According to r2SCAN, Li₂Sr₃Si₂ in Pbcm has a calculated band-gap energy of 0.59 eV.